When Ti6Cu2RuZn3 (space group Cmmm) is calculated with r²SCAN, the mean distance from Cu to its 8 nearest neighbours is 2.653 Å. When BaZn3Si (space group I4mm) is calculated with MS0, the volume is 21 Å³ per atom. When cubic Pt7Ni intermetallic (space group Fm-3m) (+1% equibiaxial strain in (001)) is calculated with r²SCAN, the lowest optical phonon at the zone centre (negative if imaginary) is 74.02 cm⁻¹. We ran LDA on hexagonal RuAl5 intermetallic (space group P-62m) and found that its volume is 14 Å³ per atom.